Ba2Pt6GeAs(11-20) surface (R-3m), 6.7 Å film / DFT-r2SCAN / electronic DOS in a window of about ±0.2 eV centered on the Fermi energy: 0.493 states/eV per atom
CaPdAgZn(11-20) surface (R3m), 8.8 Å film / DFT-PBEsol / electronic DOS in a window of about ±0.2 eV centered on the Fermi energy: 0.449 states/eV per atom
ScPd2Ga(11-20) surface (P6_3/mmc), 10.6 Å film / DFT-HSE06 / electronic DOS in a window of about ±0.2 eV centered on the Fermi energy: 0.444 states/eV per atom
MgCu2In, (110) film, about 11 Å thick, with Au for the outermost Cu / DFT-PBEsol / electronic DOS in a window of about ±0.2 eV centered on the Fermi energy: 0.303 states/eV per atom
Au8CuIn2(001) surface (Immm), 17.7 Å film / DFT-HSE06 / electronic DOS in a window of about ±0.2 eV centered on the Fermi energy: 0.279 states/eV per atom
ZrTiMo2C4 (C2/m), (010) surface, 4.6 Å film / DFT-r2SCAN / electronic DOS in a window of about ±0.2 eV centered on the Fermi energy: 0.394 states/eV per atom
LaAlSi2(11-20) surface (P-3m1), 8.3 Å film / DFT-PBEsol / electronic DOS in a window of about ±0.2 eV centered on the Fermi energy: 0.411 states/eV per atom
YScAg4(100) surface (Cmmm), 7.6 Å film / DFT-HSE06 / electronic DOS in a window of about ±0.2 eV centered on the Fermi energy: 0.606 states/eV per atom
MgNi6In5(100) surface (C2/m), 19.6 Å film / DFT-HSE06 / electronic DOS in a window of about ±0.2 eV centered on the Fermi energy: 0.373 states/eV per atom
ScZr2N3(10-10) surface (P-3m1), 11.1 Å film / optB86b-vdW / electronic DOS in a window of about ±0.2 eV centered on the Fermi energy: 0.391 states/eV per atom
Hf6GaBi2(10-10) surface (P-62m), 6.6 Å film / HSE12s / electronic DOS in a window of about ±0.2 eV centered on the Fermi energy: 0.702 states/eV per atom
L12 TiIr3 (Pm-3m), (111) surface, 6.6 Å film / DFT-PBEsol / electronic DOS in a window of about ±0.2 eV centered on the Fermi energy: 1.149 states/eV per atom
Mg3Hf3Zr (P63/m), (0001) surface, 9.9 Å film / DFT-r2SCAN / electronic DOS in a window of about ±0.2 eV centered on the Fermi energy: 0.943 states/eV per atom
LaZnNiGe2 (I-4m2) / DFT-HSE06 / electronic DOS in a window of about ±0.2 eV centered on the Fermi energy: 0.223 states/eV per atom
CaZn2AlSi(100) surface (Imm2), 12.0 Å film / DFT-r2SCAN / electronic DOS in a window of about ±0.2 eV centered on the Fermi energy: 0.332 states/eV per atom
TiCo2Sn(110) surface (P4/mmm), 6.5 Å film / DFT-PBEsol / electronic DOS in a window of about ±0.2 eV centered on the Fermi energy: 0.663 states/eV per atom / spin polarisation of the electronic states near the Fermi level: 8.05 % / highest spin magnetic moment among all atomic sites: 0.220 μ_B
Au3Ag3In2(11-20) surface (P3m1), 7.4 Å film / WC / electronic DOS in a window of about ±0.2 eV centered on the Fermi energy: 0.299 states/eV per atom
Ti2Ga5 (P4/mbm), (100) surface, 4.5 Å film / DFT-r2SCAN / electronic DOS in a window of about ±0.2 eV centered on the Fermi energy: 1.146 states/eV per atom
ZrPt2Si2(100) surface (P4/nmm), 7.8 Å film / r2SCAN+SOC / electronic DOS in a window of about ±0.2 eV centered on the Fermi energy: 0.417 states/eV per atom
Ag6Al (I4/mmm), (101) surface, 8.7 Å film / DFT-HSE06 (remark: doubtful) / electronic DOS in a window of about ±0.2 eV centered on the Fermi energy: 0.266 states/eV per atom
VAu3(100) surface (P4/nmm), 6.2 Å film / DFT-PBEsol / electronic DOS in a window of about ±0.2 eV centered on the Fermi energy: 0.680 states/eV per atom
SrMg4 (I4/m), (001) surface, 10.6 Å film / DFT-r2SCAN / electronic DOS in a window of about ±0.2 eV centered on the Fermi energy: 0.655 states/eV per atom
FeAl (Imma), (010) surface, 8.0 Å film / DFT-r2SCAN / electronic DOS in a window of about ±0.2 eV centered on the Fermi energy: 0.542 states/eV per atom / spin polarisation of the electronic states near the Fermi level: -38.73 % / highest spin magnetic moment among all atomic sites: 2.794 μ_B
MoNi3(10-10) surface (P6_3/mmc), 8.7 Å film / DFT (LDA) / electronic DOS in a window of about ±0.2 eV centered on the Fermi energy: 0.928 states/eV per atom
NbRuP (Pnma), (001) surface, 14.3 Å film / BEEF-vdW / electronic DOS in a window of about ±0.2 eV centered on the Fermi energy: 0.608 states/eV per atom
Fe2Co3Ni2 (R3m) / DFT-r2SCAN / electronic DOS in a window of about ±0.2 eV centered on the Fermi energy: 0.770 states/eV per atom / spin polarisation of the electronic states near the Fermi level: -66.32 % / highest spin magnetic moment among all atomic sites: 2.891 μ_B
AuAsTe(010) surface (Cm), 8.0 Å film / HSE03+SOC / electronic DOS in a window of about ±0.2 eV centered on the Fermi energy: 0.270 states/eV per atom
Ba2Zn(101) surface (I4/mcm), 13.7 Å film / DFT-r2SCAN / electronic DOS in a window of about ±0.2 eV centered on the Fermi energy: 1.196 states/eV per atom
CuZn2Al(100) surface (I4/mmm), 7.5 Å film / v2-sregTM (remark: doubtful) / electronic DOS in a window of about ±0.2 eV centered on the Fermi energy: 0.452 states/eV per atom
YZrB4(11-20) surface (P6/mmm), 8.0 Å film / DFT-r2SCAN / electronic DOS in a window of about ±0.2 eV centered on the Fermi energy: 0.391 states/eV per atom
PtSnV2Se8 (C2/m), sheet, 2 layers / HSE06+D3(BJ) (remark: doubtful: the cells may differ in a second way, such as a distortion that only some of them made, so their differences needn't come from the stated change) / electronic DOS in a window of about ±0.2 eV centered on the Fermi energy: 0.281 states/eV per atom / spin polarisation of the electronic states near the Fermi level: 79.95 % / highest spin magnetic moment among all atomic sites: 1.641 μ_B
VSiTe (P4/nmm), sheet, 2 layers / WC / electronic DOS in a window of about ±0.2 eV centered on the Fermi energy: 0.650 states/eV per atom